Simulation summary

BaSrGe (F-43m) | vdW-DF2 | isotropic aggregate VP: 3.102 km/s | transverse sound velocity vt of the polycrystalline aggregate: 1.699 km/s | elastic Debye temperature θD: 160.8 K
RbCd5 (P6/mmm), using the RbAu5 cell parameters | PBEsol | ρ0λ along c: 9.525 10⁻¹⁶ Ω m²